formula, space group, case, functional, volume [Å³/atom]
orthorhombic Cs₄AgI₃, "Cmmm, No. 65", -, HSE06 hybrid DFT, 59.8
B2NP, Pmn21, at 12 GPa, r2SCAN meta-GGA, 8.2